First-principles data

Calculations on the bond scission of adsorbed HCOOH that gives COOH* and H* on iridium (100) with RPBE//rev-vdW-DF2 yield an intrinsic activation energy of the surface step, from the adsorbed reactant of 0.53 eV and an E<sub>TS</sub> − E(gas-phase reactant) of 0.33 eV.
Calculations on the reaction cyclo[C(CCH3)CHCHCHCH]* → cyclo[C(CCH2)CHCHCHCH]* + H* on Co/Si-terminated CoSi2(110) with optB88-vdW//rev-vdW-DF2 (remark: the same calculation in rev-vdW-DF2 missed its lab check; the surface itself rearranges) yield an intrinsic activation energy of the surface step, from the adsorbed reactant of 0.98 eV.
With RPBE//rev-vdW-DF2, we obtain for the dissociation of adsorbed CH<sub>3</sub>CH(CH<sub>3</sub>)OH into CH<sub>3</sub>CH(CH<sub>2</sub>)OH* and H* on Ru(0001) bearing 1.3 hexafluoroacetylacetonate per nm² (1.59 nm² cell, hfac: hexafluoroacetylacetonate) an intrinsic activation energy of the surface step, from the adsorbed reactant of 0.86 eV.
With optB88-vdW//rev-vdW-DF2, we obtain for CH<sub>3</sub>OH* dissociation to CH<sub>2</sub>OH* + H* on CO/Mo(110) with 7.1 CO species/nm² (slab area 1.12 × 10⁻¹⁴ cm² per cell) (remark: the same calculation in rev-vdW-DF2 missed its lab check on clean surfaces' barriers) an intrinsic activation energy of the surface step, from the adsorbed reactant of 0.89 eV, a reverse reaction barrier with respect to separately adsorbed products of 0.80 eV and a ΔE<sub>TS</sub> relative to the clean surface (gas-phase reference for both) of -0.32 eV.
Calculations on dissociation of adsorbed CH<sub>2</sub> into CH* and H* on Al-terminated NiAl(100) with r²SCAN+rVV10//rev-vdW-DF2 (remark: the same calculation in rev-vdW-DF2 missed its lab check) yield an intrinsic activation energy of the surface step, from the adsorbed reactant of 1.76 eV.
With r²SCAN+rVV10//rev-vdW-DF2, we obtain for H transfer to the surface (Si<sub>2</sub>H<sub>6</sub>* → SiH<sub>3</sub>SiH<sub>2</sub>* + H*) on the Si-terminated Mo<sub>3</sub>Si(110) slab with a preadsorbed Br layer of 7.4 atoms nm⁻² (slab area 1.35 × 10⁻¹⁴ cm² per cell) (remark: the same calculation in rev-vdW-DF2 missed its lab check on clean surfaces' barriers; the layer rearranges into a higher form than its reference, and a lower one may exist) an intrinsic activation energy of the surface step, from the adsorbed reactant of 0.89 eV and an E<sub>TS</sub> − E(gas-phase reactant) of 0.57 eV.
Calculations on the reaction Rh(EtCp)(cod)* → Rh(EtCp)* + cod* on Rh(111) precovered with 5.7 NH per nm² (1.57 nm² cell, cod: 1,5-cyclooctadiene) with optB88-vdW//rev-vdW-DF2 (remark: the same calculation in rev-vdW-DF2 missed its lab check on clean surfaces' barriers; the barrier may be too high, as the path starts above the reactants' lowest state; DFT didn't follow the whole path) yield an intrinsic activation energy of the surface step, from the adsorbed reactant of 2.53 eV and an E<sub>TS</sub> − E(gas-phase reactant) of 1.28 eV.
With RPBE//rev-vdW-DF2, we obtain for the reaction SiH3N(C(CH3)(NCH(CH3)2))(CH(CH3)2)* → SiH2N(C(CH3)(NCH(CH3)2))(CH(CH3)2)* + H* on Ni/Si-terminated NiSi(010) (axes b < a < c) (remark: a lower, chelated state may have been missed; may include a sideways shift of the top layer, which this method favours) an intrinsic activation energy of the surface step, from the adsorbed reactant of 0.02 eV.